DFT results

Within PBEsol, the band of the antisymmetric Si-O stretch of O bonded to C and Si (mixed with the skeletal bend at Si bonded to C, two O and Si; one mode per cell) at the reacting site after the step Si-H* + Si(nPr)(OMe)3 → Si-Si(nPr)(OMe)2* + MeOH on Si(100)-(2×1), with one H on each dimer atom (1.2 nm² cell) (remark: the product may have lower forms) is found to have a d_avg of the bonds involved in the stretching mode of 1.657 Å.
The band of the antisymmetric N-H stretch of NH2 bonded to Hf and Si (one mode per cell) at the reacting site after the step N-H* + HfCl4 → N-HfCl3* + HCl on α-cristobalite SiO2(101) surface with 4.9 NH2/nm² (1.6 nm² surface cell) was studied in rev-vdW-DF2 (remark: one of several forms of this termination; the product may have lower forms), where its d_avg of the bonds involved in the stretching mode equals 1.029 Å.